Computed values

Compound; Space group; Theory; N(E_F) [per eV per atom]
Pd2Ag6Au; P42/mnm; r2SCAN; 0.32
BaSrCu2Sb2; P-3m1; r2SCAN+rVV10; 0.061
monoclinic Pd3Pt4Cu2; C2/m; r2SCAN; 1.24
rhombohedral CoPtSn4; R-3m; r2SCAN; 0.25
tetragonal La6CoRuSn2; I4/mmm; r2SCAN; 0.60
trigonal ScPt2ZnGa2; P-3m1; r2SCAN; 0.41
orthorhombic Mn2Rh; Pnma; r2SCAN; 0.39
Ga5Al; I4/mcm; r2SCAN; 0.36
cubic Ga4Bi3As; P-43m; r2SCAN+rVV10; 0.033
triclinic RhV3S6; P-1; r2SCAN; 0.059
Mg4NiPt15; P4/mmm; r2SCAN; 0.90
Nb2Rh2In; P4/mbm; r2SCAN; 0.55
rhombohedral Y3RhZn8; R3m; r2SCAN; 0.41
orthorhombic Y4PdGe8; Pmm2; r2SCAN; 0.33
monoclinic Co7Ge3; C2/m; r2SCAN; 0.51
cubic Hf4Ir7Si6; Im-3m; r2SCAN; 0.20